* fluorinated wurtzite ZnO(10-10), with 11.9 F per nm², surface Zn atom (bonded to 2 F and O, and to Cl of the adsorbate; 1.4 Å below the adsorbate-free surface's top heavy atom) beside reacted HfCl4 (split into Cl3Hf (on F, O and Zn) and Cl (on Zn)), adsorbate coverage of 0.75 per nm²: PBEsol ΔSCF on r2SCAN+rVV10 geometries (remark: its lab check passed, but had no case like this; the surface is metastable, as it has a lower form; its calibration, in a metal, may not carry over; other products may be lower) zinc 2p3/2 ionisation energy referred to the adsorbate-free surface's vacuum level after calibration against a single measured line 1028.80 eV
* bare amorphous InGaZnO4, surface Zn atom (bonded to 3 O, and to C and Zn of the adsorbate; 1.4 Å below the adsorbate-free surface's top heavy atom) beside intact adsorbed ZnEt2, coverage 0.86 per nm²: HSE06 ΔSCF on r2SCAN+rVV10 geometries (remark: its lab check passed, but had no case like this; one small patch, and a learned potential made the glass; its calibration, in a metal, may not carry over; at best metastable, as a reacted form is lower) zinc 2p3/2 ionisation energy referred to the adsorbate-free surface's vacuum level after calibration against a single measured line 1027.51 eV